Calculated properties

According to PET-OMat-S+D3(BJ) (machine-learned potential), In4P3Sb in Amm2 has a lowest zone-center optical phonon frequency (negative if imaginary) of 29.80 cm^-1.
According to LDA+SOC, Zr2PdSb3 in P-4m2 (+3% biaxial strain in the (001) plane, other dimensions held) has an electronic DOS in a window of about ±0.2 eV centered on the Fermi energy of 0.565 states/eV per atom.
According to r²SCAN, Ag6TeO6 in R-3 (remark: doubtful) has a formation energy of -0.48 eV per atom.
At the sX-LDA level, HgCu in P-6m2 shows an electronic DOS in a window of about ±0.2 eV centered on the Fermi energy of 0.260 states/eV per atom.
According to GGA-PBEsol, ScBiO3 in Cc (-1.5% biaxial strain in the (001) plane) has a maximum distance from Bi to its first-shell neighbors of 2.447 angstrom and an out-of-plane strain ε_⊥ for the (001) orientation of 0.964 %.
According to r2SCAN-L, Ti2PtPdGa2 in P-6m2 (at 4 GPa) has an electronic DOS in a window of about ±0.2 eV centered on the Fermi energy of 0.617 states/eV per atom.
According to SG4, Nb3CoAl3Si2 in P-62m has a mean atomic volume of 14.4 Å^3/atom.
At the r2SCAN+D3(BJ) level, CuAl2Se3I in Cm (at 8 GPa) shows an orientationally averaged electronic relative permittivity ε_r,∞ of 6.257 and a long-wavelength refractive index n_∞ averaged over polarisation directions of 2.501.
At the GGA-PBEsol level, KIn2Cu3P2 in R-3m (on the lattice of KNa2Cu3P2) shows a lowest zone-center optical phonon frequency (negative if imaginary) of 50.00 cm^-1.
At the GGA-PBEsol level, Hf6CNO in P312 (-1.5% uniaxial strain along [1-100]) shows an electronic DOS in a window of about ±0.2 eV centered on the Fermi energy of 0.657 states/eV per atom, a strain energy of 3.058 meV/atom and an applied uniaxial stress (σ > 0 for tension) of -4.144 GPa.
At the GGA-PBEsol level, Li3Tl in Fm-3m (at 1.5 GPa) (remark: without LO-TO splitting) shows a highest-frequency Γ mode without LO–TO splitting of 369 cm^-1.
According to r²SCAN, zinc-blende SiGe (at 3 GPa) has a mean atomic volume of 20.6 Å^3/atom.
At the WC level, InGa3Sb4 in P-43m shows a formation energy of -0.10 eV per atom.
At the r²SCAN level, NaBaAs in P4/nmm shows a mean atomic volume of 30.3 Å^3/atom.
According to GGA-PBEsol, Co2Ni4AlGe5 in I4/mmm has a mean atomic volume of 12.1 Å^3/atom.
At the DFT-LDA level, Ti2TaN3 in I4/mmm shows a formation energy of -1.92 eV per atom.
At the DFT-LDA level, Au2Sn in P4/nmm shows a mean atomic volume of 19.6 Å^3/atom.
According to rVV10, PtV2S4Se2 in C2/m has a lowest zone-center optical phonon frequency (negative if imaginary) of 70.75 cm^-1.
According to HSE, FrBiBr6 in R-3 (+1.5% biaxial strain in the (11-20) plane) has a calculated E_g of 1.22 eV.
According to DFT-LDA, Ta5Cu in P2/m has an electronic DOS in a window of about ±0.4 eV centered on the Fermi energy of 0.780 states/eV per atom.
According to GGA-PBEsol, PbSn3Se4 in Cmmm has a formation energy of -0.48 eV per atom.
At the r2SCAN+rVV10+SOC level, NaYIn2Br6 in R3 (+1.8% shear strain between [0001] and [11-20]) shows a strain energy of 0.242 meV/atom and a shear component of the stress tensor of 0.133 GPa.
According to DFT-LDA, GaNbO4 in I-4 (+1% uniaxial strain along [110]) has a strain energy of 0.218 meV/atom and an applied uniaxial stress (σ > 0 for tension) of 0.299 GPa.
At the HSE level, La2IrCuC in P4/mmm shows an electronic DOS in a window of about ±0.2 eV centered on the Fermi energy of 0.286 states/eV per atom.
At the HSE level, MgAu2ZnAl in P3m1 shows a formation energy of -0.42 eV per atom.
At the GGA-PBEsol level, Ti2NP in R3m (remark: doubtful) shows a phonon-limited basal-plane resistivity at room temperature of 18.27 μΩ-cm, a phonon-induced electrical resistivity in the c direction at room temperature of 21.56 μΩ-cm, an electron-phonon coupling constant λ of 0.095 and an average distance an electron travels between collisions at room temperature of 31.05 nm.
At the PET-MAD-S 1.6 (machine-learned potential) level, BaAuSn in P63/mmc (+1.5% biaxial strain in the (11-20) plane) shows a lowest zone-center optical phonon frequency (negative if imaginary) of 41.65 cm^-1.
According to r²SCAN, D022 VNi3 (remark: without LO-TO splitting) has a highest-frequency Γ mode without LO–TO splitting of 279 cm^-1.
At the GGA-PBEsol level, Y2TiInN in P4/mmm (on the lattice of Y2HfInN) shows a direction-averaged resistivity scaling figure of merit (ρ_0λ) of 19.45 10⁻¹⁶ Ω m², a ρλ figure of merit for basal-plane transport of 20.80 10⁻¹⁶ Ω m² and a (ρλ)_c of 17.22 10⁻¹⁶ Ω m².
According to r²SCAN, SrNiSi in P4/nmm has an electronic DOS in a window of about ±0.2 eV centered on the Fermi energy of 0.573 states/eV per atom, a directionally averaged bare plasma frequency of 4.156 eV, an in-plane Drude plasma frequency of 4.593 eV, an intraband plasma energy for polarisation parallel to the c axis of 3.104 eV, a direction-averaged resistivity scaling figure of merit (ρ_0λ) of 15.52 10⁻¹⁶ Ω m² and a ρλ figure of merit for basal-plane transport of 12.68 10⁻¹⁶ Ω m².
According to rVV10, Hf2TiSSe5 in Cm (at 6 GPa) has an electronic DOS in a window of about ±0.2 eV centered on the Fermi energy of 0.187 states/eV per atom.
At the GAM level, Mg6Se2TeS3 in P1 (remark: doubtful) shows a hole effective mass (harmonic mean over directions) of 0.804 m_0.